Calculated properties

According to r²SCAN, hexagonal BaMgAsH in P6_3mc has a volume of 24.4 Å³ per atom. According to r²SCAN, orthorhombic Fe2SiN3 in Cmc2_1 has a volume of 10.6 Å³ per atom. At the HSE06 level, tetragonal Lu2GeO in P4/nmm shows a formation energy of -1.93 eV per atom. At the r²SCAN level, rhombohedral lead fluoride (PbF3) in R-3m shows a magnetic moment of 0.00 μB per atom. At the G0W0@r2SCAN level, LaHo3S6 in P21/m (remark: 4f levels left out) shows a least direct gap by G0W0 from r2SCAN of 2.33 eV and an excess of the least direct gap over the band gap by G0W0 from r2SCAN of 0.00 eV. According to r2SCAN+rVV10, orthorhombic rubidium sodium cadmium selenide (RbNaCdSe2) in Pnma has a theoretical band gap of 1.79 eV. At the r²SCAN level, tetragonal cobalt gallium germanide (CoGa2Ge) in P4_2/mnm shows a theoretical band gap of 0.00 eV. At the PBEsol+DMFT at 600 K with a fixed double counting level, trigonal nickel titanium sulfide (NiTiS2) in P-3m1 (double counting: fixed, kelvin: 600) shows a magnetic ions' share of the states at the poorer edge of the gap by DMFT, taken as 0 if there is no gap or a wide band sets it of 0.0 %. According to r2SCAN+U, monoclinic Li2Fe2(PO4)(P2O7) in Cm has a largest atomic moment of 3.98 μB, a magnetisation of 0.00 T and a lead of parallel spins over the best other order of -7 meV per magnetic atom. At the r²SCAN level, cubic Cs2GeF6 in Fm-3m shows a centre of the filled Cs p states of -3.83 eV. At the r²SCAN level, monoclinic strontium gallium osmium oxide (SrGaOsO5) in C2/c shows a density of 6.79 g/cm³ and a cohesive energy of 5.40 eV/atom. According to r²SCAN, tetragonal FeNi2Pt intermetallic in P4/mmm has a largest atomic moment of 3.36 μB, a magnetisation of 1.26 T, a size of the spin polarisation at Fermi level of 55 % and a lead of parallel spins over the best other order of 88 meV per magnetic atom. At the r²SCAN level, orthorhombic Ra3PtSn intermetallic in Pnma shows a formation energy of -0.67 eV per atom. According to HSE06 with spin-orbit coupling, tetragonal magnesium zinc nitride (Mg2ZnN2) in I4/mmm has a theoretical band gap of 1.33 eV. At the r2SCAN+U+rVV10 level, rhombohedral iron vanadium oxide (FeVO3) in R-3 shows a density of 5.11 g/cm³ and an energy above competing phases of -5 meV/atom. According to PBE, cubic barium bismuth scandium oxide (Ba2BiScO6) in Fm-3m has a formation energy of -2.41 eV per atom. At the HSE06 level, orthorhombic potassium sodium indium phosphide (K2NaInP2) in Ibam shows a theoretical band gap of 1.83 eV. At the HSE06 level, tetragonal calcium bismuth fluoride (Ca2BiF7) in I4/mmm shows a volume of 12.8 Å³ per atom. At the r2SCAN+rVV10 level, monoclinic sodium lithium beryllium nitride (NaLiBe2N2) in P2_1 shows a formation energy of -0.86 eV per atom. According to r2SCAN+U+rVV10 fit to orders, tetragonal lithium thallium iron chloride (LiTl2FeCl6) in P4/mbm (transition: Néel) has a mean-field Néel temperature by the fit to orders of 557 K, a Curie-Weiss temperature by the fit to orders of -584 K, a magnon bandwidth by the fit to orders of 58 meV and a magnon speed by the fit to orders of 29.7 km/s. At the PBE level, monoclinic LaSmAsTe in P2_1/m (remark: 4f moments left out) shows a magnetic moment of 0.00 μB per atom. According to r²SCAN, monoclinic lithium vanadium oxide (Li5V3O8) in C2 has a largest atomic moment of 1.16 μB, a magnetisation of 0.00 T and a lead of parallel spins over the best other order of -11 meV per magnetic atom. At the HSE06+D3 level, monoclinic copper gallium iodide (Cu2GaI5) in C2 shows a theoretical least direct gap of 2.50 eV, a density of 5.49 g/cm³ and an energy above competing phases of 36 meV/atom. Experimentally, Ca2GeO4 (α) has a density of 3.62 g/cm³. According to r2SCAN+U, cubic Ca2GeO4 in Fd-3m has a density of 3.98 g/cm³. According to r2SCAN+rVV10, monoclinic Cs8Co2Se6I3 in Cm has a density of 4.40 g/cm³, an energy above competing phases of 68 meV/atom and a cohesive energy of 3.12 eV/atom. According to PBE, hexagonal LaPtBi intermetallic in P-62m (no spin) has a volume of 26.3 Å³ per atom. According to r2SCAN+U, trigonal FeTi(BO3)2 in P-3 has a volume of 11.1 Å³ per atom. According to r2SCAN+rVV10, trigonal Na2Mg3C9Cl8 in P-3m1 has a bulk modulus of 57 GPa. According to r2SCAN+rVV10, VI3 in P63/mcm has a spin polarisation of a current along its best direction of 0.0 %, a largest altermagnetic splitting of 0.00 eV, a mean altermagnetic splitting of 0.000 eV and a lead of the best altermagnetic order over the best other of -42.3 meV per magnetic atom. As measured, MgAg (Pm-3m) has a density of 6.111 g/cm³ (beta', single crystal, 77 K). According to r²SCAN, B2 MgAg in Pm-3m has a density of 6.09 g/cm³, an energy above competing phases of -29 meV/atom, a cohesive energy of 2.50 eV/atom and a states at Fermi level of 0.27 per eV per atom. According to HSE06, tetragonal lead bismuth oxide (Pb5Bi2O8) in I4/mmm has a theoretical band gap of 1.60 eV. In experiments on SnO (romarchite, P4/nmm), the formation enthalpy is -285.8 kJ/mol. According to optB86b-vdW, SnO in P63cm has a formation energy of -1.29 eV per atom.